DFT results

crystal & space group & case & theory & remark & HSE06+TS exfoliation energy [meV/Å²] \\
\hline
Sc6TaTe7I7 & R32 & scheme: MBD-FI, parts: layers & HSE06+TS (on r2SCAN+D4's structures) & - & 16.4 \\
NaSnP & P63mc, hexagonal & scheme: MBD-FI, parts: layers & HSE06+TS (on r2SCAN+rVV10's structures) & unreliable with an alkali metal & 100.9 \\
AlSiS3 & R-3, rhombohedral & scheme: MBD-FI, parts: layers & HSE06+TS & - & 23.0 \\
Cu3Si4O10(OH)2 & P-1, triclinic & scheme: MBD-FI, parts: layers & HSE06+TS (on r2SCAN+U+rVV10's structures) & - & 19.8 \\
Mn(AsF6)2 & P21, monoclinic & scheme: MBD-FI, parts: layers & HSE06+TS (on r2SCAN+U+rVV10's structures) & - & 7.5 \\